With HISS+SOC, we obtain for eta-AuSn4 (Ccce) (+1.6% biaxial strain in the (010) plane) a calculated electronic band gap of 0.0 eV.
Calculations on LaScIn2O6 (R-3, rhombohedral) with GW (G₀W₀@r2SCAN) yield a calculated electronic band gap of 4.5 eV.
With HSE06+D3, we obtain for PtN2O2 (R-3m) (at 1 GPa) a frequency of the lowest Γ-point optical mode (negative values denote imaginary frequencies) of 57.39 1/cm.
Calculations on NaNbN2 (R-3m, rhombohedral) with DFT (LDA) yield a V/N of 11 Å3/atom.
With MACE-MPA-0 (machine-learned potential), we obtain for lead metatantalate (P4/mmm, tetragonal) a frequency of the lowest Γ-point optical mode (negative values denote imaginary frequencies) of -60.51 1/cm.
With DFT-PBEsol, we obtain for PbCd3SeS3 (Cm, monoclinic) a Hill-averaged shear modulus G_H of 8.98 GPa, a Hill-averaged Young's modulus of 24.83 GPa, a Γ-point frequency of the computational cell's topmost phonon branch of 283.0 1/cm, a mixing enthalpy with respect to I-42m PbCd3Se4 and I-42m PbCd3S4 of -3.442 meV per atom, a VRH Poisson's ratio of 0.382 and a polycrystalline longitudinal sound velocity of 2.930 km s⁻¹.
Calculations on ordered SrS0.2Se0.8 (I4/mmm, tetragonal) (pressure: 2 GPa) with DFT-r2SCAN yield a V/N of 29 Å3/atom.
With DFT-HSE06, we obtain for Cd3Mg2SSe4 (R3m, rhombohedral) an enthalpy of formation of -1.0 eV atom⁻¹.
With DFT-r2SCAN, we obtain for RbVN2 (I-42d, tetragonal) a lattice parameter along the a axis of 5.772 Å, a c lattice constant of 8.194 Å, a crystal density of 4.001 g/cc, an average nearest-neighbor distance ⟨d_NN⟩ of 2.132 Å and an average bond length from Rb to its 20 closest atoms of 3.452 Å.
With DFT (LDA), we obtain for IrSCl (P3m1, trigonal) a V/N of 19 Å3/atom.
Calculations on sulphuryl chloride (Fdd2, orthorhombic) with PET-OMat-S+D3(BJ) (machine-learned potential) (remark: without LO-TO splitting) yield a highest-frequency Γ mode without LO–TO splitting of 1341 1/cm.
Calculations on zinc(II) sulfide (P63mc, hexagonal) (-0.5% axial strain in the [1-100] direction) with DFT-HSE06 yield a calculated electronic band gap of 3.3 eV. As measured, unstrained ZnS (phase not stated) has a band gap of 3.66 eV (300 K, direct).
With DFT-PBEsol, we obtain for HfRhPt (P63/mmc, hexagonal) a bulk resistivity at room temperature of 45 μΩ cm.
With HSE06+D3(BJ), we obtain for CoAsO4 (C2/m, monoclinic) ((100) biaxial strain, ε = -2.4%) a calculated electronic band gap of 4.5 eV.
Calculations on Cs2Ca2AsBi (P4mm, tetragonal) with mBEEF yield an enthalpy of formation of -0.9 eV atom⁻¹.
With PET-OMAD-S (machine-learned potential), we obtain for CsKAgSb (Ama2, orthorhombic) an enthalpy of formation of -0.4 eV atom⁻¹.